DFT results

| formula | space group | functional | result |
|---|---|---|---|
| SrCu2RhN3 | Pm | r²SCAN | formation enthalpy -0.24 eV atom⁻¹ |
| LaFeSiH | P4/mmm | r²SCAN | maximum on-site magnetic moment 2.48 μB; saturation magnetic polarisation J_s 0.00 T; magnitude of the spin polarization at the Fermi level 0.00 %; ferromagnetic stabilization energy relative to the lowest competing magnetic order -43 meV per magnetic atom |
| NiHfTe4 | P63/mmc | r²SCAN+rVV10 | volume 27.3 Å³ per atom |
| V2Fe4ZnSi | P4/mmm | r²SCAN | density ρ 7.45 g cm⁻³; decomposition energy (negative if stable) 80 meV/atom; cohesive energy E_c 4.43 eV atom⁻¹; electronic DOS g(E_F) 0.38 per eV per atom |
| TlCu3O4 | Fm-3m | r²SCAN+U | density ρ 7.58 g cm⁻³; decomposition energy (negative if stable) 107 meV/atom |
| MgFeAs | P4/nmm | GGA-PBEsol | density ρ 5.73 g cm⁻³; decomposition energy (negative if stable) 56 meV/atom; electronic DOS g(E_F) 0.87 per eV per atom |
| K4Fe3GaO8 | Cc | r²SCAN+U | volume 15.2 Å³ per atom |
| Hf2TaC | P-3m1 | r²SCAN | volume 16.8 Å³ per atom |